DFT results

Calculations on an O atom (bonded to 1 In and 3 Ga; 3.15 Å from the defect) at an O vacancy holding one H (charge +1; as H on metal; the missing O was bonded to 2 In, 1 Ga and 1 Zn; nearest metals In at 2.0 Å, Zn at 2.1 Å, Ga at 2.2 Å, In at 2.8 Å and Zn at 3.2 Å) in InGaZnO₄ with an amorphous structure with r2SCAN (remark: such values missed their lab check; a learned potential made the glass) yield an oxygen-17 quadrupolar coupling C_Q of -2.78 MHz and a ηQ of 0.81.